Simulation summary

acetylacetonate-loss step Al(C5H7O2)(CH3)* → Al(CH3)* + C5H7O2* on RuAl(110) (mixed Al/Ru termination), acac: acetylacetonate
functional: rev-vdW-DF2
remark: DFT didn't follow the whole path
dTS(Al-O), breaking bond: 2.35 Å
absolute value of the transition-state imaginary frequency, frozen slab: 141 cm-1
net atomic Bader charges summed over the adsorbate in the transition state: -0.50 e
ZPE(TS) − ZPE(reactant state): 0.00 eV